Simulation summary

* RhZr6Br15 (space group Im-3m): r2SCAN + SOC conduction spin splitting coefficient α 0.00 eV Å
* double perovskite Ca2TiSiO6: r2SCAN + SOC conduction spin splitting coefficient α 0.00 eV Å
* Ba3AsCl3 (space group Pm-3m, cubic): r2SCAN + SOC conduction spin splitting coefficient α 0.00 eV Å
* RaHfS3 (space group Pm-3m, cubic): r2SCAN + SOC conduction spin splitting coefficient α 0.00 eV Å
* Ca6HfS8 (space group Fm-3m, cubic): r2SCAN + SOC conduction spin splitting coefficient α 0.00 eV Å
* YScF6 (space group Fm-3m): r2SCAN + SOC conduction spin splitting coefficient α 0.00 eV Å
* ReO3-type ScF3: r2SCAN + SOC conduction spin splitting coefficient α 0.00 eV Å
* Rb2NaScCl6 (space group Fm-3m, cubic): r2SCAN + SOC conduction spin splitting coefficient α 0.00 eV Å
* MgZrF6 (space group Fm-3m, cubic): r2SCAN + SOC conduction spin splitting coefficient α 0.00 eV Å
* Ca6ZrO8 (space group Fm-3m): r2SCAN + SOC conduction spin splitting coefficient α 0.00 eV Å
* Ca3AsBr3 (space group Pm-3m, cubic): r2SCAN + SOC conduction spin splitting coefficient α 0.00 eV Å
* BaHfSeS2 (space group P4/mmm): r2SCAN + SOC conduction spin splitting coefficient α 0.00 eV Å